First-principles data

At the mBEEF level, Zn3Al(110) surface (P4/mmm) (film thickness 7.8 Å) (remark: doubtful) shows a work function of 4.65 eV.

According to HSE, TaPtZn2(110) surface (P4mm) (film thickness 6.0 Å) has a work function of 4.52 eV.

According to r²SCAN+SOC, La2GaTe(11-20) surface (R-3m) (film thickness 6.5 Å) has a work function of 2.72 eV.

According to optPBE-vdW, Zr2PtPdGa2(11-20) surface (P-6m2) (film thickness 11.2 Å) has a work function of 4.68 eV.

At the HSE level, a (001)-oriented film of CaNiIn2 (thickness t ≈ 8 Å) shows a work function of 3.84 eV.

At the r²SCAN level, Sc4ZnC2Bi(11-20) surface (P-6m2) (film thickness 5.0 Å) shows a work function of 3.40 eV.

According to DFT-LDA, the (110) surface of IrCoPtAl (P4mm) (7.8 Å film) has a work function of 4.99 eV.

At the HSE level, a (110)-oriented film of Cs2NaScH6 (≈9 Å thick, H → I substitution at the outermost H sites) (remark: doubtful: this k-mesh is coarse for a metal) shows a work function of 3.15 eV.

At the GGA-PBEsol level, the (110) surface of SnSe (I4/mmm) (12.1 Å film) shows a work function of 4.21 eV. In the lab, SnSe (Pnma) shows a work function of 3.9 eV.

According to r²SCAN, ordered Sn0.5Ge1.5C(11-20) surface (P3m1) (film thickness 7.2 Å) has a work function of 4.75 eV.

According to GGA-PBEsol, a (010)-oriented film of VNi2Ge (roughly 8 angstroms thick, using the ordered phase's crystallographic axes, outermost nickel atoms replaced by platinum) has a work function of 4.82 eV.

According to r²SCAN, Rh5CoAl4(110) surface (P4/mmm) (film thickness 8.3 Å) has a work function of 4.78 eV.

At the OFR2 level, SrPd2ZnAl(100) surface (I-4m2) (film thickness 8.3 Å) shows a work function of 3.70 eV.

At the r²SCAN+SOC level, SrCuGaSi2(100) surface (I-4m2) (film thickness 6.4 Å) shows a work function of 3.88 eV.

According to r²SCAN+SOC, the (010) surface of Ru3CuAl8 (Immm) (8.3 Å film) (remark: doubtful) has a work function of 3.26 eV.

At the r²SCAN+SOC level, YTe2(100) surface (P4/nmm) (film thickness 15.3 Å) shows a work function of 4.95 eV.